Simulation summary

Co4 La1 Na1 P4 (space group No. 123)
functional: r²SCAN
DOS at EF: 0.52 per eV per atom